Computed values

[r2SCAN+rVV10] MgSiO₃ with an amorphous structure, reaction Mg-O + NH3 → Mg-NH2 + H-O of one molecule with one Mg-O bond, one representative 2.09 Å bond, the attacked magnesium having 5 O neighbours and the leaving O having 1 Si and 3 Mg neighbours at 91°, 95° and 104° from the bond, at the transition state (remark: a learned potential made the glass; other bonds change too; a higher saddle may lie on the way): q_Bader(attacked Mg) = 1.69 e, leaving O Bader charge = -1.59 e, Bader charge on the N atom of the molecule = -1.47 e, partial charge (Bader) on the transferred H = 0.50 e